Calculated properties

r2SCAN+rVV10 gives SbO(AsO₄) [Pnma, #62] a net magnetic moment μ of 0.00 μB per atom.
r2SCAN meta-GGA predicts that HgGaO₂ [P1̄, #2] has a net magnetic moment μ of 0.00 μB per atom.
r2SCAN meta-GGA predicts that Ra₂PoO₄ [I4/mmm, #139] has a net magnetic moment μ of 0.00 μB per atom.
r2SCAN meta-GGA gives Sb₁₂SiO₂₀ [I23, #197] a net magnetic moment μ of 0.00 μB per atom.
r2SCAN+rVV10 gives W₈SnBi [I4mm, #107] a net magnetic moment μ of 0.00 μB per atom.
r2SCAN+rVV10 gives Mg₂SnS₄ [Fd3̄m, #227] a net magnetic moment μ of 0.00 μB per atom.
DFT (PBEsol) gives MgRhAl [Imm2, #44] a net magnetic moment μ of 0.00 μB per atom.
r2SCAN meta-GGA predicts that Ba₅Ta₆O₁₈ [Pmmm, #47] has a net magnetic moment μ of 0.00 μB per atom.
HSE06 hybrid DFT gives beta-CuAlO₂ a net magnetic moment μ of 0.00 μB per atom.
r2SCAN meta-GGA gives B2 CuBe a net magnetic moment μ of 0.00 μB per atom.
r2SCAN meta-GGA gives Mn6In2C3 [P42/m] a net magnetic moment μ of 1.43 μB per atom.
r2SCAN meta-GGA gives Nb₂Co₃Rh₃ [Im3̄m, #229] (remark: the magnetic order is undecided) a net magnetic moment μ of 0.40 μB per atom.
r2SCAN meta-GGA predicts that Cr8Se13 [P3] has a net magnetic moment μ of 0.49 μB per atom.
r2SCAN meta-GGA predicts that LuMgCu₄ [F4̄3m, #216] has a net magnetic moment μ of 0.00 μB per atom.
HSE06+D3 gives CuBr [P6₂22, #180] a net magnetic moment μ of 0.00 μB per atom.
r2SCAN+rVV10 predicts that La₂₂EuThCu₂₄Bi₃₂ [I4̄, #82] (remark: the magnetic order is undecided) has a net magnetic moment μ of 0.09 μB per atom.
r2SCAN+rVV10 predicts that ReTe₃ [I4mm, #107] has a net magnetic moment μ of 0.00 μB per atom.
r2SCAN meta-GGA gives V₅W₁₆MoSnSb [I4mm, #107] a net magnetic moment μ of 0.00 μB per atom.
HSEsol gives LiMg2Al2PTe4 [P21] a net magnetic moment μ of 0.00 μB per atom.
r2SCAN meta-GGA gives Lu2ScSiC [Cmcm] a net magnetic moment μ of 0.00 μB per atom.
r2SCAN meta-GGA gives LuTa₃ReOs₃ [R3̄m, #166] a net magnetic moment μ of 0.00 μB per atom.
r2SCAN meta-GGA predicts that LaAg₃₅ [P6̄m2, #187] has a net magnetic moment μ of 0.00 μB per atom.
r2SCAN meta-GGA gives Dy3Os [Pnma] (remark: 4f moments left out) a net magnetic moment μ of 0.00 μB per atom.
r2SCAN+rVV10 predicts that AgAl₅Te₈ [P4̄2m, #111] has a net magnetic moment μ of 0.00 μB per atom.